Simulation summary

- amorphous InGaZnO4, Ga atom (bonded to 4 O; 3.40 Å from the defect) at an O vacancy holding one H (charge +1; as H on metal; the missing O was bonded to 2 In and 1 Zn; nearest metals In at 2.0 Å, In at 2.2 Å, Zn at 2.6 Å, Ga at 3.4 Å and Ga at 3.6 Å): r2SCAN (remark: such values missed their lab check; a learned potential made the glass; includes a lasting rearrangement of the glass; the sign means little, as η is near 1) quadrupole coupling C_Q of ⁷¹Ga -14.8 MHz, field-gradient asymmetry η 0.96